Computed values

## amorphous oxide with a metal composition of In:Ga:Zn = 2:1:2, In atom (bonded to 6 O; to 5 O without the defect; 2.72 Å from the defect) at an O vacancy (charge 0; the missing O was bonded to 2 In and 1 Zn; nearest metals In at 1.9 Å, Zn at 2.3 Å, Zn at 2.6 Å, In at 2.7 Å and Zn at 3.2 Å)
LAK on r²SCAN geometries results
remark: such values missed their lab check, which had only other elements; a learned potential made the glass; it may ionize in a larger cell
quadrupole coupling C_Q of ¹¹⁵In: 297 MHz

## amorphous oxide with a metal composition of In:Ga:Zn = 3:1:1, In atom (bonded to 7 O; to 6 O without the defect; 3.92 Å from the defect) at an O vacancy holding two H (charge +2; as one H on metal and a hydroxyl; the missing O was bonded to 1 In and 2 Ga; nearest metals Ga at 1.9 Å, Ga at 2.2 Å, In at 2.8 Å, In at 3.4 Å and In at 3.5 Å)
DFT (r2SCAN) results
remark: such values missed their lab check, which had only other elements; a learned potential made the glass
quadrupole coupling C_Q of ¹¹⁵In: -236 MHz
field-gradient asymmetry η: 0.53

## InGaZnO4 (amorphous), In atom (bonded to 6 O; 3.53 Å from the defect) at interstitial H (charge -1; as H on metal; nearest metals Zn at 1.6 Å, In at 1.9 Å, Zn at 2.5 Å, Ga at 3.5 Å and Ga at 3.5 Å)
DFT (r2SCAN) results
remark: such values missed their lab check, which had only other elements; a learned potential made the glass; usually not the lowest form at this charge
quadrupole coupling C_Q of ¹¹⁵In: 228 MHz
field-gradient asymmetry η: 0.86

## amorphous In-Zn-O with In:Zn = 2:1, In atom (neighbours O at 2.02, 2.08, 2.16 and 2.18 Å; H at 1.85 Å; nearest metal In at 3.17 Å; 1.85 Å from the defect) at an O vacancy with one H 3.1 Å away (charge -1; as H on metal; the missing O was bonded to 3 In; the metals nearest to the vacant site are In at 1.5 Å, In at 2.1 Å, In at 2.4 Å, Zn at 2.4 Å and In at 3.6 Å)
DFT (r2SCAN) results
remark: such values missed their lab check, which had only other elements; a learned potential made the glass; it may ionize in a larger cell; metals trap two of the electrons, and in HSE06 such forms are almost never as stable as charge +1; includes a lasting rearrangement of the glass
quadrupole coupling C_Q of ¹¹⁵In: 221 MHz
field-gradient asymmetry η: 0.70

## amorphous In-Ga oxide (In:Ga = 2:1), In atom (bonded to 5 O at 2.07 to 2.25 Å), defect-free, quenched sample 4
r²SCAN with semicore states results
remark: such values missed their lab check, which had only other elements; a learned potential made the glass
quadrupole coupling C_Q of ¹¹⁵In: -298 MHz

## amorphous oxide with a metal composition of In:Ga:Zn = 3:2:1, In atom (bonded to 6 O; 3.26 Å from the defect) at an O vacancy with two H 2.1 and 4.1 Å away (charge +2; as one H on metal and a hydroxyl; the missing O was bonded to 1 In and 2 Ga; the metals nearest to the vacant site are Ga at 2.4 Å, In at 2.5 Å, Ga at 2.6 Å, In at 3.2 Å and In at 3.3 Å)
LAK on r²SCAN geometries results
remark: such values missed their lab check, which had only other elements; a learned potential made the glass
quadrupole coupling C_Q of ¹¹⁵In: 150 MHz

## amorphous In-Ga oxide (In:Ga = 1:1), In atom (bonded to 6 O at 2.08 to 2.49 Å), defect-free, quenched sample 6
LAK on r²SCAN geometries results
remark: such values missed their lab check, which had only other elements; a learned potential made the glass
quadrupole coupling C_Q of ¹¹⁵In: -213 MHz

## amorphous In-Zn-O with In:Zn = 5:1, In atom (bonded to 5 O; 3.93 Å from the defect) at an O vacancy holding two H (charge +2; as one H on metal and a hydroxyl; the missing O was bonded to 2 In and 1 Zn; nearest metals Zn at 1.9 Å, In at 2.3 Å, In at 2.5 Å, Zn at 2.7 Å and In at 3.4 Å)
HSE06 on r²SCAN geometries results
remark: such values missed their lab check, which had only other elements; a learned potential made the glass; the sign means little, as η is near 1
quadrupole coupling C_Q of ¹¹⁵In: -223 MHz